1. Au1 Cs6 Sb1 Te1 (space group P-6): r2SCAN+rVV10 density 4.62 g/cm³, energy above competing phases 77 meV/atom, cohesive energy 2.20 eV/atom
2. Ni1 Si1 U1 (space group Pnma): r²SCAN density 11.60 g/cm³, energy above competing phases 40 meV/atom, cohesive energy 5.47 eV/atom, states at Fermi level 0.92 per eV per atom
3. In1 Rb2 Tl2 (space group P1): r2SCAN+rVV10 density 6.08 g/cm³, cohesive energy 1.98 eV/atom
4. B4 Cr1 Zr1 (space group Cmmm), non-spin-polarized: PBE density 5.72 g/cm³, cohesive energy 6.60 eV/atom, states at Fermi level 0.49 per eV per atom